Simulation summary

HCl adsorbed on (100)-oriented, Co/Si-terminated CoSi after prior adsorption of 15.4 H atoms per nm², 1.17 nm² of surface per periodic cell by RPBE//rev-vdW-DF2 (remark: the same calculation in rev-vdW-DF2 missed its lab check on clean surfaces) → adsorption energy (negative if bound) 0.03 eV
zinc-blende cadmium(II) telluride [F4̄3m], nearest-neighbor V_Cd–V_Te pair, charge 0, atom: Cd with 3 Te at 2.76 to 2.78 Å, 3.5 Å from the defect by PBEsol ΔSCF on r2SCAN geometries (remark: such values missed their lab check, which had only other elements) → core-level Cd 3d binding-energy shift (relative to the perfect crystal) 0.48 eV